DFT results

HSE06 on r²SCAN geometries predicts that a Ga atom (bonded to 4 O; 3.96 Å from the defect) at interstitial H (charge -1; as a hydroxyl; nearest metals Zn at 2.5 Å, Ga at 2.7 Å, Zn at 2.7 Å, In at 2.8 Å and Zn at 2.8 Å) in amorphous InGaZnO4 (remark: such values missed their lab check; a learned potential made the glass; metals trap two of the electrons, and in HSE06 such forms are almost never as stable as charge +1; includes a lasting rearrangement of the glass) has a C_Q(⁷¹Ga) of 17.6 MHz.